DFT results

rhombohedral NaRhSSe (R3m)
functional: N12
energy of formation: -0.6 eV per atom

trigonal Ca$_{4}$B$_{2}$O$_{6}$BrCl (P3m1)
functional: DFT-HSE06
remark: doubtful: it includes the strain energy of another functional's geometry
energy of formation: -2.8 eV per atom